transition-state theory on r²SCAN+rVV10 (no better than guessing on published processes) predicts that the initial uptake of bis(ethylcyclopentadienyl)ruthenium after the inhibitor dichlorodimethylsilane (100 Pa; a layer with a one-molecule gap in each cell wherever it stays) on clean (100) face of TiN versus amorphous Si3N4 carrying 4.3 NH2 and 4.3 NH groups per square nanometer (precursor at 10 Pa) (remark: this method missed its lab check on sticking probabilities; first steps on ideal surfaces, not a film's selectivity; one patch of a glass that a learned potential made; the slab has a lower form; this approach missed its lab check on selectivity; uptake on TiN(100) may be too high) has a log10(rate on TiN(100) / rate on Si3N4) at 150 °C of 26.6.